1. reaction Ni(tmeda)Cl* + AlH(CH3)2Cl* → NiH(tmeda)Cl* + Al(CH3)2Cl* on Al-terminated NiAl(100), tmeda: tetramethylethylenediamine: r2SCAN+rVV10//rev-vdW-DF2 (remark: the same calculation in rev-vdW-DF2 missed its lab check; a bond is so stretched that an adsorbate may be little more than its pieces; the barrier may be far too high, as the path may not begin at the reactant's lowest pose; no saddle, as the path falls straight to the products) barrier along the proposed path, relative to the separately adsorbed reactants 0.25 eV